First-principles data

With r2SCAN ΔSCF on r2SCAN+rVV10 geometries, we obtain for a B atom (in B2H5; bonded to 3 H and B, and to Al of the surface) of the adsorbed product of the step B2H6 → H* + B2H5* (B2H6 dissociates at its B-H bond) on bare Al(111) slab (adsorption density 0.91 nm⁻²) (remark: its lab check passed, but had no case like this; the product may have lower forms) a B 1s core-level binding energy relative to E_F (calibrated against one experimental peak) of 189.12 eV.